Simulation summary

Q: What does DFT-PBEsol give for neutral antisite Ir on the Ga sublattice (Ir_Ga) (next to 6 Ga and 8 Ir) in HfIr6Ga5 intermetallic (Immm, orthorhombic) (24-atom cell)?
A: The density of states within about 0.4 eV of the Fermi energy is 0.353 states/eV per atom.

Task: estimate the HSE06+D3(BJ) result for an isolated sheet of ordered Sn0.6Ge0.4SSe (Cm, monoclinic) (2 layers) (remark: doubtful).
Answer: electron affinity χ 5.20 eV

Q: What does DFT-PBEsol give for ordered Mg0.25Cd0.75Se0.25Te0.75 (P3m1, trigonal)?
A: The min. optical phonon freq. at Γ (imag. as negative) is 23.92 1/cm.

Q: What does HISS give for the (001) facet of Bi5Se8 (bismuth selenide) (F-43m, cubic) (11.9 Å film) (remark: doubtful: it includes the strain energy of another functional's geometry)?
A: The surface energy σ is 0.13 J m⁻².

Q: What does MGGAC give for Li replacing Pd (Li_Pd) in Nb2Pd intermetallic (P4/nmm, tetragonal) (1 in 8)?
A: The density of states within about 0.4 eV of the Fermi energy is 0.796 states/eV per atom.

Task: estimate the DFT-r2SCAN result for Sn3Bi2LaO6Br3 (Cm, monoclinic).
Answer: formation energy per atom -1.74 eV atom⁻¹

Q: What does PBEsol+D3 give for a neutral Se vacancy defect (Vac_Se) (site 2 of 2) in ordered CdSe0.75Te0.25 (Amm2, orthorhombic) (32-atom cell, from the pure elements) (remark: doubtful: it includes the strain energy of another functional's geometry)?
A: The formation energy E_f is 2.99 eV.

Q: What does MACE-MPA-0 (machine-learned potential) give for a neutral Hf-on-Au antisite in HfPd2Au (P4/mmm) (32-atom cell, from the pure elements)?
A: The formation energy E_f is 0.22 eV.

Task: estimate the DFT-HSE06 result for Cd substituting for Zn (site 2 of 3) in Ca2Zn4Ga3Al (P-4m2) (1 in 16).
Answer: energy of substitution 0.22 eV

Q: What does DFT (LDA) give for ordered HfGe0.5Si0.5O4 (C2, monoclinic)?
A: The computed largest eigenvalue gap in the neighborhood of the Fermi level is 4.436 eV and the computed E_gap (HOMO-LUMO) is 4.436 eV.

Task: estimate the PET-OMAD-S+D3(BJ) (machine-learned potential) result for Hf4SnS10 (C2/m).
Answer: polycrystalline shear modulus in the Voigt-Reuss-Hill approximation 30.44 GPa, modulus of elasticity (Hill average) 75.11 GPa and Poisson's ratio (Voigt–Reuss–Hill average) 0.234

Task: estimate the DFT-r2SCAN result for Mo2Ge3 (molybdenum germanide) (C2/m, monoclinic).
Answer: computed bandgap 0.00 eV

Q: What does DFT (LDA) give for PbCd4Te5 (lead cadmium telluride) (Imm2, orthorhombic)?
A: The computed bandgap is 1.09 eV.

Q: What does B1WC give for a neutral P vacancy defect (Vac_P) (7-fold site) in Ca3Mg2Cu2P4 (calcium magnesium copper phosphide) (P-3m1, trigonal) (33-atom cell)?
A: The computed largest eigenvalue gap in the neighborhood of the Fermi level is 0.536 eV and the computed E_gap (HOMO-LUMO) is 0.000 eV.

Q: What does DFT-HSE06 give for a neutral W vacancy in Ta6WC7 (C2/m) (56-atom cell, from the pure elements) (remark: doubtful: it includes the strain energy of another functional's geometry)?
A: The formation energy E_f is 1.38 eV.

Task: estimate the DFT-HSE06 result for the (110) surface of Ba5Ag (P4/mmm) (11.7 Å film).
Answer: density of states within about 0.2 eV of the Fermi energy 1.125 states/eV per atom

Q: What does DFT-HSE06 give for the (100) facet of BaSrPtO3 (barium strontium platinum oxide) (C2/m, monoclinic) (19.4 Å film)?
A: The average nearest-neighbor distance ⟨dNN⟩ is 2.213 Å, the extent of the slab's atomic coordinates along the surface normal is 17.11 Å and the minimum distance between any two atoms is 2.012 Å.

Task: estimate the DFT-PBEsol result for ordered In0.8Ga0.2P0.8As0.2 (Imm2, orthorhombic).
Answer: directionally averaged hole effective mass (harmonic mean) 0.109 mₑ, polycrystalline shear modulus in the Voigt-Reuss-Hill approximation 33.44 GPa, modulus of elasticity (Hill average) 86.02 GPa, Poisson's ratio (Voigt–Reuss–Hill average) 0.286 and Vickers hardness predicted by an empirical model 5.049 GPa

Q: What does rev-vdW-DF2 give for the (11-20) surface of CaPtP (P63/mmc) (6.0 Å film)?
A: The density of states within about 0.2 eV of the Fermi energy is 1.035 states/eV per atom.

Q: What does r2SCAN+rVV10 give for the (100) surface of Ni7GaP2 (I4/mmm) (5.4 Å film)?
A: The surface energy σ is 2.15 J m⁻².

Q: What does DFT-r2SCAN give for the (110) facet of TiTaMnIr intermetallic (F-43m, cubic) (4.3 Å film) (remark: doubtful)?
A: The density of states within about 0.2 eV of the Fermi energy is 0.882 states/eV per atom, the spin polarisation in the vicinity of the Fermi level is -21.38 % and the maximum spin magnetic moment on a single atom is 2.547 Bohr magnetons.

Q: What does DFT-PBEsol give for the (110) facet of Mg2PdBi intermetallic (P4/mmm, tetragonal) (7.0 Å film)?
A: The surface energy σ is 0.68 J m⁻².

Q: What does HSE03 give for the (001) surface of Ni2Al5 (C2/c) (13.2 Å film)?
A: The computed bandgap is 0.00 eV.

Q: What does GAM give for the (001) facet of HfAg intermetallic (P4/nmm, tetragonal) (6.5 Å film)?
A: The density of states within about 0.2 eV of the Fermi energy is 2.148 states/eV per atom.

Task: estimate the HISS result for MgRu2Al3 intermetallic (P4/mmm, tetragonal) (remark: doubtful).
Answer: density of states within about 0.4 eV of the Fermi energy 0.156 states/eV per atom

Task: estimate the DFT-PBEsol result for Ag replacing Cu (Ag_Cu) in Pt3CuAl2 intermetallic (P4/mmm, tetragonal) (1 in 4).
Answer: energy of substitution 0.39 eV

Q: What does HLE17 give for the (010) facet of lithium monophosphide (P2_1/c, monoclinic) (7.4 Å film)?
A: The work function φ is 5.10 eV.

Task: estimate the r2SCAN+D3(BJ)-ATM result for the (100) facet of ZnIn5Ga4 intermetallic (C2/m, monoclinic) (8.4 Å film) (remark: doubtful).
Answer: surface energy σ 0.52 J m⁻²

Q: What does DFT-r2SCAN give for a neutral N interstitial defect (N_i) in SrMgAlSn2 intermetallic (I-4m2, tetragonal) (45-atom cell)?
A: The maximum host-atom displacement is 0.735 Å.

Q: What does DFT-r2SCAN give for neutral antisite Ga on the Sb sublattice (Ga_Sb) (site 1 of 5) in Al3Ga3AsSb5 (P3m1, trigonal) (36-atom cell)?
A: The average nearest-neighbor outward relaxation at the defect site is -0.151 Å and the maximum host-atom displacement is 0.174 Å.

Task: estimate the r2SCAN+SOC result for As substituting for Si in A15 Nb3Si (Pm-3n) (1 in 8).
Answer: density of states within about 0.4 eV of the Fermi energy 0.988 states/eV per atom

Task: estimate the DFT-PBEsol result for the (111) facet of L12 NiFe3 (Pm-3m, cubic) (4.0 Å film).
Answer: magnetic moment 2.23 Bohr magnetons per atom